Simulation summary

Zr(NEtMe)4 adsorbed on hydroxylated bixbyite In2O3(111), with 3.4 bridging OH per nm², coverage 0.56 per nm², reacted: ZrC12H33N4 (with H from the surface, on O) by rev-vdW-DF2//r²SCAN+rVV10 (remark: not checked against measurements; other products may be lower) -> reactive adsorption energy from the gas (negative if exothermic) -1.81 eV
F2 adsorbed on GaN(0001), with OH on three in four of the top Ga atoms and H2O on the rest, coverage 0.95 per nm², reacted: split into 2 × F (on Ga), 1 F-F bond opened by r²SCAN+rVV10 (remark: not checked against measurements; the slab has an unscreened polarization field; the surface is metastable, as it has a lower form; other products may be lower) -> reactive adsorption energy from the gas (negative if exothermic) -3.19 eV
HBr adsorbed on bare tetragonal SrTiO3(001) with SrO termination, coverage 0.83 per nm², reacted: split into Br (on Sr) and H (on O), 1 Br-H bond opened by RPBE-D3//r²SCAN+rVV10 (remark: not checked against measurements; the real surface's reconstruction is left out; other products may be lower) -> reactive adsorption energy from the gas (negative if exothermic) -2.83 eV
ClF3 adsorbed on θ-TaN(0001), with a full layer of NH in the places of the next N, coverage 1.12 per nm², reacted: split into F2Cl (unbound) and HF (with H from the surface, unbound), 1 Cl-F bond opened by vdW-DF2 (remark: not checked against measurements; an idealized termination) -> reactive adsorption energy from the gas (negative if exothermic) -4.61 eV
EtOH adsorbed on bare diamond(100), with symmetric dimers (2×1), coverage 0.99 per nm², reacted: split into C2H5O (on C) and H (on C), 1 O-H bond opened by RPBE-D3//r²SCAN+rVV10 (remark: the same calculation in r2SCAN+rVV10 missed its lab check; other products may be lower) -> reactive adsorption energy from the gas (negative if exothermic) -3.20 eV
Ti(OiPr)4 adsorbed on bare rutile TiO2(110), coverage 0.65 per nm², reacted: split into TiC9H21O3 (on O and Ti) and C3H7O (on Ti), 1 Ti-O bond opened by r²SCAN+rVV10 (remark: not checked against measurements; depends on the slab's thickness; other products may be lower) -> reactive adsorption energy from the gas (negative if exothermic) -3.27 eV
trisilylamine adsorbed on hydroxylated wurtzite ZnO(0001), with 5.6 bridging OH per nm², coverage 0.92 per nm², reacted: split into Si3NH8 (on O and Zn) and H (on Zn), 2 Si-H bonds opened and 1 Si-H bond formed by rev-vdW-DF2//r²SCAN+rVV10 (remark: not checked against measurements; the slab has an unscreened polarization field; other products may be lower) -> reactive adsorption energy from the gas (negative if exothermic) -2.16 eV
MeOH adsorbed on bare monoclinic ZrO2(001), coverage 0.93 per nm², reacted: split into CH3O (on Zr) and H (on O), 1 O-H bond opened by rev-vdW-DF2//r²SCAN+rVV10 (remark: the surface is metastable, as it has a lower form; other products may be lower) -> reactive adsorption energy from the gas (negative if exothermic) -2.15 eV
hexafluorobutadiene adsorbed on bare Al(111), coverage 0.91 per nm², reacted: split into 2 × F (on Al) and C4F4 (on Al), 2 C-F bonds opened by r²SCAN+rVV10 (remark: this method missed its lab check; other products may be lower) -> reactive adsorption energy from the gas (negative if exothermic) -5.06 eV
trisilylamine adsorbed on bare bixbyite Y2O3(111), coverage 0.52 per nm², reacted: split into Si2NH6 (on Y) and SiH3 (on O), 1 Si-N bond opened by ωB97M-V//r²SCAN+rVV10 (remark: not checked against measurements; other products may be lower) -> reactive adsorption energy from the gas (negative if exothermic) -2.87 eV
SiMeCl3 adsorbed on bare monoclinic HfO2(-111), coverage 0.76 per nm², reacted: split into SiCH3Cl2 (on Hf and O) and Cl (on Hf), 1 Si-Cl bond opened by RPBE-D3//r²SCAN+rVV10 (remark: not checked against measurements; other products may be lower) -> reactive adsorption energy from the gas (negative if exothermic) -2.18 eV
AsH3 on clean Si0.5Ge0.5(100)-p(2×2) with buckled dimers, coverage 0.82 per nm², reacted: split into AsH2 (on Si) and H (on Si), 1 As-H bond opened by RPBE-D3//r²SCAN+rVV10 (remark: the same calculation in r2SCAN+rVV10 missed its lab check; one random arrangement of the alloy; other products may be lower) -> reactive adsorption energy from the gas (negative if exothermic) -1.58 eV
EtOH adsorbed on β-Si3N4(0001) with 6.0 Cl and 6.0 NH per nm², coverage 0.67 per nm², reacted: split into C2H5O (on Si) and HCl (with Cl from the surface, unbound), 1 O-H bond opened by RPBE-D3//r²SCAN+rVV10 (remark: not checked against measurements; other products may be lower) -> reactive adsorption energy from the gas (negative if exothermic) -0.47 eV
H2O2 on unpassivated GaAs(110), coverage 0.74 per nm², reacted: split into OH2 (on Ga) and O (on As and Ga), 1 O-O and 1 O-H bonds opened and 1 O-H bond formed by HSE06-D3//r²SCAN+rVV10 (remark: the same calculation in r2SCAN+rVV10 missed its lab check; other products may be lower) -> reactive adsorption energy from the gas (negative if exothermic) -3.48 eV
acetic acid adsorbed on bare α-Al2O3(1-102), coverage 0.82 per nm², reacted: split into C2H3O2 (on Al) and H (on O), 1 O-H bond opened by r²SCAN+rVV10 (remark: other products may be lower) -> reactive adsorption energy from the gas (negative if exothermic) -3.14 eV
ZrCp(NMe2)3 adsorbed on α-cristobalite SiO2(101) with 4.9 F per nm², coverage 0.61 per nm², reacted: split into ZrC9H17N2F (with F from the surface, unbound) and C2H6N (on Si), 1 Zr-N bond opened by r²SCAN+rVV10 (remark: not checked against measurements; other products may be lower) -> reactive adsorption energy from the gas (negative if exothermic) -1.40 eV
SiH2Cl2 adsorbed on bare InAs(110), coverage 0.64 per nm², reacted: split into SiH2Cl (on As) and Cl (on In), 1 Si-Cl bond opened by rev-vdW-DF2//r²SCAN+rVV10 (remark: the same calculation in r2SCAN+rVV10 missed its lab check; other products may be lower) -> reactive adsorption energy from the gas (negative if exothermic) -0.59 eV
Cl2 adsorbed on bare In0.5Ga0.5As(110), coverage 0.69 per nm², reacted: split into Cl (on In) and Cl (on As), 1 Cl-Cl bond opened by rev-vdW-DF2//r²SCAN+rVV10 (remark: the same calculation in r2SCAN+rVV10 missed its lab check; the alloy is an ordered stand-in; other products may be lower) -> reactive adsorption energy from the gas (negative if exothermic) -3.09 eV
CF2 on AlN(0001) terminated by a 3:1 mix of OH and H2O on the top Al atoms, coverage 1.00 per nm², reacted: CHF2 (with H from the surface, on O) by RPBE-D3//r²SCAN+rVV10 (remark: not checked against measurements; the slab has an unscreened polarization field; the surface is metastable, as it has a lower form; other products may be lower) -> reactive adsorption energy from the gas (negative if exothermic) -2.70 eV
SiH2Cl2 on clean Cu(110), coverage 0.93 per nm², reacted: split into SiH2Cl (on Cu) and Cl (on Cu), 1 Si-Cl bond opened by r²SCAN+rVV10 (remark: this method missed its lab check; other products may be lower) -> reactive adsorption energy from the gas (negative if exothermic) -2.12 eV
InMe3 adsorbed on bare rutile GeO2(110), coverage 0.93 per nm², reacted: split into InC2H6 (on O) and CH3 (on Ge), 1 In-C bond opened by ωB97M-V//r²SCAN+rVV10 (remark: not checked against measurements; depends on the slab's thickness) -> reactive adsorption energy from the gas (negative if exothermic) -3.18 eV
SiH2Cl2 adsorbed on bare TaC(100), coverage 0.78 per nm², reacted: split into SiH2Cl (on C and Ta) and Cl (on Ta), 1 Si-Cl bond opened by rev-vdW-DF2 (remark: the same calculation in r2SCAN+rVV10 missed its lab check; other products may be lower) -> reactive adsorption energy from the gas (negative if exothermic) -1.78 eV
B2H6 adsorbed on the clean La2O3(0001) surface of the hexagonal phase, coverage 0.83 per nm², reacted: 1 of its B on 1 O, 3 of its H on 1 La, 1 of its B on 1 La, rearranged, and in the adsorbate 1 B-H bond opened by ωB97M-V//r²SCAN+rVV10 (remark: not checked against measurements; other products may be lower) -> reactive adsorption energy from the gas (negative if exothermic) -1.80 eV
Ge(100)-(2×1) with one OH and one H on each dimer (OH all on the same side of the row) and adsorbed ClF3, coverage 0.78 per nm², reacted: split into FCl (unbound) and 2 × F (on Ge), 2 Cl-F bonds opened by ωB97M-V//r²SCAN+rVV10 (remark: not checked against measurements; other products may be lower) -> reactive adsorption energy from the gas (negative if exothermic) -5.62 eV